Computed values

Q: What does HSE06 give for the (100) face of tetragonal ordered Rb$_{0.5}$Li$_{0.5}$Cl in P4/nmm, tetragonal (slab thickness = 4.7 Å)?
A: The electron affinity is 1.33 eV.

Q: What does r2SCAN give for Pb substituting for Ge (site 1 of 2) in Y8Ge5Te in I-4 (1 in 10)?
A: The lattice constant a is 8.993 Å, the lattice constant c is 8.859 Å, the mean distance from the doped site to its 8 nearest neighbours is 3.161 Å and the change in volume per atom is 1.658 %.

Task: estimate the PBEsol result for rhombohedral B$_3$Ir$_3$Ni in R$\bar{3}$, rhombohedral.
Answer: density of states within about 0.4 eV of the Fermi level 0.361 states/eV per atom

Q: What does PBEsol give for the neutral gold vacancy (V$_\text{Au}$) (site 3 of 7) in orthorhombic Au$_{13}$Pd$_3$ in Amm2, orthorhombic (supercell of 32 atoms, under palladium-rich conditions)?
A: The formation energy is 0.94 eV.

Task: estimate the PBEsol+DMFT result for a sheet of VCl3 in P-31m (1 layer).
Answer: largest lasting moment of a d shell in the paramagnet 2.018 μB and largest instantaneous moment of a d shell 2.245 μB

Task: estimate the MS1 result for rhenium on a lattice site (Re$_\text{Ti}$) (11-fold site) in omega-titanium (substitution level 1/36).
Answer: density of states within about 0.4 eV of the Fermi level 1.087 states/eV per atom

Task: estimate the SevenNet-l3i5 (machine-learned potential) result for rhombohedral Ni$_2$PdSi$_4$ in R$\bar{3}$m, rhombohedral.
Answer: volume 13.8 Å³/atom

Q: What does HSE06 give for the neutral tantalum vacancy (V$_\text{Ta}$) (8-fold site) in tetragonal Ta$_3$W$_4$ in I4/mmm, tetragonal (supercell of 35 atoms, under tantalum-rich conditions) (remark: doubtful: it includes the strain energy of another functional's geometry)?
A: The formation energy is 5.75 eV.

Q: What does PBEsol give for ZrAuZn2 in Fm-3m?
A: The density of states within about 0.2 eV of the Fermi level is 0.503 states/eV per atom, the mean Fermi velocity is 4.428 10⁵ m/s, the shear modulus (Hill average) is 41.94 GPa, the Young's modulus (Hill average) is 114.1 GPa, the elastic constant C11 is 173.8 GPa and the elastic constant C12 is 116.8 GPa.

Task: estimate the r2SCAN result for Fe2Ni3 in C2/m.
Answer: longitudinal speed of sound in a polycrystal 5.863 km/s, transverse speed of sound in a polycrystal 2.917 km/s and elastic Debye temperature 437.1 K

Q: What does rev-vdW-DF2 give for the (010) face of orthorhombic HfNiP in Pnma, orthorhombic (slab thickness = 5.5 Å) (remark: doubtful: it includes the strain energy of another functional's geometry)?
A: The surface energy is 2.33 J/m2.

Q: What does HSE12s give for the (100) face of tetragonal As$_2$CaCoRu in I$\bar{4}$m2, tetragonal (slab thickness = 7.9 Å) (remark: doubtful: it includes the strain energy of another functional's geometry)?
A: The surface energy is 1.41 J/m2.